First-principles data

Ir (111)/BiOCl monolayer contact by r2SCAN+rVV10 with HSE06 band edges (remark: this method failed a lab check: a barrier's change between two contacts, against spectra) -> hole barrier 3.29 eV
Re (0001)/trigonal GeO2 (10-10) stack, fit 2 by r2SCAN+rVV10 with HSE06 band edges (remark: this method failed a lab check: a barrier's change between two metals on one substrate) -> hole barrier 4.14 eV
Mo3Ge (100)/PbS (100) stack by r2SCAN+rVV10 with HSE06 band edges (remark: this method failed a lab check: a barrier's change between two metals on one substrate) -> hole barrier 0.470 eV
CdHf–a-HfO2 interface by r2SCAN with HSE06 band edges (remark: a learned potential made the glass; doubtful) -> hole barrier 4.32 eV
CrTi–a-SiO2 interface by r2SCAN with HSE06 band edges (remark: a learned potential made the glass; doubtful) -> hole barrier 5.53 eV
Hf3Sr–a-ZrO2 interface by r2SCAN with HSE06 band edges (remark: a learned potential made the glass; doubtful) -> hole barrier 4.33 eV
Ni3Au–a-ZrO2 interface by r2SCAN with HSE06 band edges (remark: a learned potential made the glass; doubtful) -> hole barrier 3.44 eV
a-Hf0.8Al0.2O1.16N0.5 in contact with 4H-SiC by r2SCAN with hybrid band edges (remark: a learned potential made the glass) -> hole barrier 1.12 eV
NiSb–a-HfO2 interface by r2SCAN with HSE06 band edges (remark: a learned potential made the glass; doubtful) -> hole barrier 3.06 eV
Tl3Hf–a-Al2O3 interface by r2SCAN with HSE06 band edges (remark: a learned potential made the glass; doubtful) -> hole barrier 4.31 eV
a-Al0.5Sc0.5O1.09N0.27 in contact with 4H-SiC by r2SCAN with hybrid band edges (remark: a learned potential made the glass) -> hole barrier 1.34 eV
W3Rh–a-ZrO2 interface by r2SCAN with HSE06 band edges (remark: a learned potential made the glass; doubtful) -> hole barrier 3.74 eV